Computed values

formula & symmetry & theory & cell volume per atom [Å³ per atom] \\
\hline
Fr3RbCu4 & Pmmm & PET-MAD-S 1.6 (machine-learned potential) & 40.2 \\